crystal  symmetry  case  functional  remark  result
Hf3Zr2TiN6  P-3m1  boron incorporated on the nitrogen sublattice (site 3 of 3), substituted fraction x = 1/24  r2SCAN+D3(BJ)+SOC  doubtful: it includes the strain energy of another functional's geometry  substitution energy 2.27 eV
Pt4Ag2Se7S  C2  close pair  PBEsol  -  DOS within ~0.4 eV of E_F 0.448 states/eV per atom; pair binding energy (negative = bound) -0.028 eV
YZr2Pd9  P4/mmm  -  PBEsol  -  DOS within ~0.4 eV of E_F 0.161 states/eV per atom
CoNi4Si10  C2/m  neutral nickel vacancy defect (site 2 of 2), pure-element reservoirs, 45-atom supercell  r2SCAN  -  defect formation enthalpy ΔH_f 2.81 eV
Cs2RuCl6  Fm-3m  rubidium incorporated on the cesium sublattice, substituted fraction x = 1/8  r2SCAN+rVV10  doubtful: the cells may be in different spin or electronic states, so their differences needn't come from the stated change  highest spin magnetic moment among all atomic sites 1.454 Bohr magnetons
Fe3Pt2Ni  P4/mmm  (110) surface, 5.6 Å film  PBEsol+DMFT  -  largest long-lived d-shell local moment in the paramagnetic state 2.846 Bohr magnetons; instantaneous d-shell moment (maximum over sites) 2.984 Bohr magnetons
Ba2SrMg  P4mm  -  PBEsol  -  C13 10.43 GPa; C33 14.04 GPa; C44 11.57 GPa; polycrystalline Poisson's ratio ν (Hill average) 0.248; longitudinal sound velocity v_l (polycrystalline) 2.530 km/s; polycrystalline transverse sound velocity 1.464 km/s
WPd12  Im-3  gold incorporated on the palladium sublattice, substituted fraction x = 1/24  SOGGA  doubtful: it includes the strain energy of another functional's geometry  substitution energy -0.04 eV
Ba3MnSb2O6(10-10) slab  P-3m1  t_film = 5.0 Å  r2SCAN  -  magnetic moment per atom 0.25 Bohr magnetons per atom
TiTa2NbMo4  R-3m  neutral niobium vacancy defect, supercell size: 32 atoms  HSE06  -  DOS within ~0.4 eV of E_F 0.747 states/eV per atom
Ca4AuSnN2(110) slab  Amm2  t_film = 5.7 Å  LDA  -  valence band maximum below the vacuum level 2.22 eV
ordered Sn0.25Si0.75  Cm  neutral tin vacancy defect, supercell size: 40 atoms  HSE06  -  computed E_gap (HOMO-LUMO) 0.000 eV